Simulation summary

Na4BiInO6 (sodium bismuth indium oxide) [C2]
functional: hybrid DFT (HSE06)
magnetic moment per atom: 0.00 μB per atom

Ge2(OH)Br·H2O [Cm]
functional: r²SCAN+rVV10
magnetic moment per atom: 0.00 μB per atom